Simulation summary

- Mn4PtNi5 (space group P4/mmm): PET-OMat-S (machine-learned potential) elastic constant C11 182.9 GPa, elastic constant C12 193.8 GPa, elastic constant C13 168.2 GPa, elastic constant C33 193.9 GPa, elastic constant C44 100.1 GPa